Computed values

crystal, space group, case, functional, net magnetization [μB per atom]
MoReSe3Te, P3m1, P = 6 GPa, r2SCAN+D3(BJ), 0.1